First-principles data

* HfCuSi in Pnma, No. 62: DFT (PBEsol) density 10.13 g/cm³, energy above competing phases -39 meV/atom, states at Fermi level 0.42 per eV per atom
* Cu$_{3}$Sn$_{2}$Sb in P6$_{3}$/mmc, No. 194: r2SCAN meta-GGA density 8.07 g/cm³, energy above competing phases 22 meV/atom, cohesive energy 3.44 eV/atom, states at Fermi level 0.37 per eV per atom
* NaCl-type lutetium monotelluride: r2SCAN meta-GGA density 9.21 g/cm³, energy above competing phases 89 meV/atom, cohesive energy 4.53 eV/atom, states at Fermi level 0.54 per eV per atom
* Ir$_{4}$B$_{3}$ in Fmm2, No. 42: r2SCAN meta-GGA density 16.69 g/cm³, energy above competing phases -13 meV/atom, cohesive energy 6.98 eV/atom, states at Fermi level 0.35 per eV per atom
* Y2S3 in Pnma: r²SCAN+rVV10 density 4.25 g/cm³, energy above competing phases -39 meV/atom, cohesive energy 6.01 eV/atom; vs measured: Y2S3 (P21/m): cohesive energy = 5.91 eV per atom (heats of formation); Y2S3 (δ, P21/m): density = 3.87 g/cm³
* Nb$_{6}$CdSi in F4$_{1}$32, No. 210: r2SCAN meta-GGA density 8.23 g/cm³, energy above competing phases 94 meV/atom, cohesive energy 5.69 eV/atom, states at Fermi level 1.08 per eV per atom
* VBO$_{4}$ in P2/c, No. 13: r²SCAN+U density 2.94 g/cm³, energy above competing phases 8 meV/atom
* Mg$_{2}$In$_{2}$S$_{5}$ in P-3m1, No. 164: optB86b-vdW density 3.61 g/cm³, energy above competing phases 28 meV/atom
* Zn$_{2}$In$_{3}$Sn in P-4m2, No. 115: r2SCAN meta-GGA density 6.93 g/cm³, energy above competing phases 38 meV/atom, cohesive energy 2.20 eV/atom, states at Fermi level 0.36 per eV per atom
* Ta$_{3}$Nb$_{3}$V$_{2}$Ir$_{8}$Ge$_{8}$ in Pmm2, No. 25: r2SCAN meta-GGA density 12.05 g/cm³, energy above competing phases 6 meV/atom, cohesive energy 6.53 eV/atom
* LiNi$_{3}$O$_{4}$ in Pm-3m, No. 221: r²SCAN+U density 5.95 g/cm³, energy above competing phases 64 meV/atom, states at Fermi level 0.22 per eV per atom
* CuCd$_{2}$InS$_{4}$ in I-4, No. 82: r²SCAN+rVV10 density 4.82 g/cm³, energy above competing phases 6 meV/atom, cohesive energy 3.42 eV/atom
* MgTiRuSi in F-43m, No. 216: r2SCAN meta-GGA density 5.90 g/cm³, energy above competing phases 210 meV/atom, cohesive energy 4.82 eV/atom
* Ba$_{2}$Ni$_{3}$N$_{2}$ in Cmce, No. 64: r2SCAN meta-GGA density 5.90 g/cm³, energy above competing phases 18 meV/atom, cohesive energy 4.44 eV/atom, states at Fermi level 0.37 per eV per atom
* Na$_{2}$VMoO$_{6}$ in P1, No. 1: r²SCAN+U density 4.32 g/cm³, energy above competing phases 63 meV/atom
* CsMo2O6 in R3m, no spin: r²SCAN+rVV10 density 5.13 g/cm³, cohesive energy 5.53 eV/atom, states at Fermi level 0.927 per eV per atom